Simulation summary

RPBE predicts that ZrB2 in P6/mmm, hexagonal (AlB2-type phase, stretched in the [0001] direction under uniaxial stress conditions) has a σ_true (tension, ε = 15%) of 39.1 GPa, a σ_true (tension, ε = 17.5%) of 42.6 GPa, a σ_true (tension, ε = 20%) of 45.6 GPa, a σ_true (tension, ε = 22.5%) of 48.0 GPa, a σ_true (tension, ε = 25%) of 49.7 GPa and a σ_true (tension, ε = 27.5%) of 50.7 GPa.